DFT results

Calculations on FeAl(AsO4)2 in C2 with r2SCAN+U yield a shear modulus of 19 GPa and a Young's modulus of 37 GPa. With r²SCAN, we obtain for Sc2CF in I41/amd a shear modulus of 90 GPa and a Young's modulus of 215 GPa. Calculations on Bi3Al2Ti9Cs in P-3m1 with r2SCAN+rVV10 yield a shear modulus of 21 GPa and a Young's modulus of 56 GPa. Calculations on K2MnPt9Si5 in C2 with GGA-PBEsol yield a shear modulus of 33 GPa and a Young's modulus of 91 GPa. Calculations on MgNbRhZn in F-43m with r²SCAN yield a shear modulus of 58 GPa and a Young's modulus of 155 GPa. With r²SCAN, we obtain for ZrY6N6F2 in R-3m a shear modulus of 93 GPa and a Young's modulus of 223 GPa. With r2SCAN+rVV10, we obtain for TaY2NaRb4O8 in Cmce a shear modulus of 50 GPa and a Young's modulus of 127 GPa. With r2SCAN+rVV10, we obtain for Hf4Sc3N8 in R-3m a shear modulus of 119 GPa and a Young's modulus of 303 GPa. With GGA-PBEsol, we obtain for Al2SnSe2S2 in C2/c a shear modulus of 22 GPa and a Young's modulus of 51 GPa. With r²SCAN, we obtain for FeGeSi30 in P1 a shear modulus of 64 GPa and a Young's modulus of 156 GPa. With r²SCAN, we obtain for AlZnCuNi in F-43m a shear modulus of 57 GPa and a Young's modulus of 151 GPa. With GGA-PBEsol, we obtain for SnPt4Rh2Mg5 in P4/mmm a shear modulus of 63 GPa and a Young's modulus of 164 GPa. Calculations on Fe4Sr6O13 in Cmmm with r2SCAN+U yield a shear modulus of 75 GPa and a Young's modulus of 189 GPa. With r²SCAN, we obtain for Au7Hf2Y in P4/nmm a shear modulus of 49 GPa and a Young's modulus of 132 GPa. Calculations on LiBiO2(OH)2 in P21/c with r2SCAN+rVV10 yield a shear modulus of 41 GPa and a Young's modulus of 102 GPa. Calculations on CdLi3SbO5 in P-1 with r²SCAN yield a shear modulus of 49 GPa and a Young's modulus of 124 GPa. Calculations on VNiAgO4 in P4122 with r²SCAN yield a shear modulus of 45 GPa and a Young's modulus of 123 GPa. Calculations on Ni2GeSi in P21/m with r²SCAN yield a shear modulus of 80 GPa and a Young's modulus of 206 GPa. With r²SCAN, we obtain for Al2Nb3C2 in P63/mmc a shear modulus of 88 GPa and a Young's modulus of 226 GPa. Calculations on U2V2O17Se2 in P-1 with r2SCAN+rVV10 yield a shear modulus of 14 GPa and a Young's modulus of 35 GPa. Calculations on GaCo2N3 in Imm2 with r²SCAN yield a shear modulus of 57 GPa and a Young's modulus of 153 GPa. With r²SCAN, we obtain for Al7LiO2N6 in Pmc21 a shear modulus of 106 GPa and a Young's modulus of 263 GPa. With r2SCAN+rVV10, we obtain for spinel In2CdSe4 in Fd-3m a shear modulus of 19 GPa and a Young's modulus of 51 GPa. With r²SCAN, we obtain for Pt2LuNd2 in R-3 a shear modulus of 16 GPa and a Young's modulus of 45 GPa. With GGA-PBEsol, we obtain for RuTiTe in F-43m a shear modulus of 58 GPa and a Young's modulus of 156 GPa. With r2SCAN+rVV10, we obtain for AlGaAs2 in P63mc a shear modulus of 45 GPa and a Young's modulus of 114 GPa. Calculations on SnZn3Ni4 in Pmmn with r²SCAN yield a shear modulus of 35 GPa and a Young's modulus of 97 GPa. Calculations on TcWTaC2N in Amm2 with GGA-PBEsol yield a shear modulus of 264 GPa and a Young's modulus of 645 GPa. With r2SCAN+rVV10, we obtain for HgCa2N2 in I4/mmm a shear modulus of 49 GPa and a Young's modulus of 124 GPa. With r²SCAN, we obtain for Th2NaS3 in P-3m1 a shear modulus of 27 GPa and a Young's modulus of 70 GPa. Calculations on Nd6Cu16Al7 in Fm-3m with r²SCAN yield a shear modulus of 44 GPa and a Young's modulus of 114 GPa. With r2SCAN+rVV10, we obtain for CsPd2AlGe in P4/nmm a shear modulus of 13 GPa and a Young's modulus of 34 GPa.